{"formula": "Mn6AlGe", "sg": "P4/mmm", "xc": "r2SCAN", "atomic volume [Å³/atom]": 13.9}
{"formula": "C14 HfAl2", "xc": "r²SCAN+rVV10", "atomic volume [Å³/atom]": 17.0}